{"formula": "amorphous HfO2 with 6.7 OH per nm²", "case": "surface Hf atom (bonded to 6 O, and to N of the adsorbate; 3.0 Å below the adsorbate-free surface's top heavy atom) beside the adsorbed product of the step O-Hf(NMe2)3* + H2O → O-Hf(NMe2)2(OH)* + HNMe2 (earlier: Hf(NMe2)4 binds at O-H and loses NMe2 as HNMe2), coverage 0.84 per nm²", "xc": "r2SCAN ΔSCF on r2SCAN+rVV10 geometries", "remark": "its lab check passed, but had no case like this; one small patch, and a learned potential made the glass; its calibration, in a metal, may not carry over; the product may have lower forms; less sure for a transition metal in a compound", "binding energy Eb of the hafnium 4f7/2 level with respect to the vacuum level of the surface without adsorbates (calibrated to one measured line) [eV]": 20.99}
{"formula": "H-covered Ru(0001) (θ = 1 ML, fcc sites)", "case": "Hf atom (in C8H21HfO4; bonded to 4 O, and to 3 Ru of the surface) of reacted Hf(OEt)4 (turned into C8H21HfO4 (with H from the slab, on Ru)), 0.63 nm⁻² coverage", "xc": "PBEsol ΔSCF on r2SCAN+rVV10 geometries", "remark": "its lab check passed, but had no case like this; its calibration, in a metal, may not carry over; other products may be lower; less sure for a transition metal in a compound", "Hf 4f7/2 binding energy (referenced to the Fermi level, calibrated to one measured line) [eV]": 15.27}
{"formula": "β-Si3N4 (0001) facet functionalized with OH at 6.0/nm² and NH at 6.0/nm²", "case": "Hf atom (in C12H33HfN4; bonded to 4 N, and to O of the surface) of reacted Hf(NEtMe)4 (turned into C12H33HfN4 (with H from the slab, on O)), 0.67 nm⁻² coverage", "xc": "HSE06 ΔSCF on r2SCAN+rVV10 geometries", "remark": "its lab check passed, but had no case like this; the surface is metastable, as it has a lower form; its calibration, in a metal, may not carry over; other products may be lower; less sure for a transition metal in a compound", "binding energy Eb of the hafnium 4f7/2 level with respect to the vacuum level of the surface without adsorbates (calibrated to one measured line) [eV]": 21.39}
{"formula": "wurtzite ZnO(10-10) hydroxylated to 3.0 terminal and 3.0 bridging OH plus 3.0 adsorbed H2O per nm²", "case": "Hf atom (in C8H25HfN4; bonded to 4 N, and to O of the surface) of reacted Hf(NMe2)4 (turned into C8H25HfN4 (with H from the slab, on O)), 0.75 nm⁻² coverage", "xc": "HSE06 ΔSCF on r2SCAN+rVV10 geometries", "remark": "its lab check passed, but had no case like this; its calibration, in a metal, may not carry over; other products may be lower; less sure for a transition metal in a compound", "binding energy Eb of the hafnium 4f7/2 level with respect to the vacuum level of the surface without adsorbates (calibrated to one measured line) [eV]": 20.19}
{"formula": "Mo(110), with half a layer of O in threefold hollows (2×1)", "case": "Hf atom (in C12H30HfN3; bonded to 3 N, and to 2 O of the surface) of reacted Hf(NEt2)4 (split into C12H30HfN3 (on O) and C4H10N (on Mo)), coverage 0.55 per nm²", "xc": "r2SCAN ΔSCF on r2SCAN+rVV10 geometries", "remark": "its lab check passed, but had no case like this; its calibration, in a metal, may not carry over; other products may be lower; less sure for a transition metal in a compound", "Hf 4f7/2 binding energy (referenced to the Fermi level, calibrated to one measured line) [eV]": 15.71}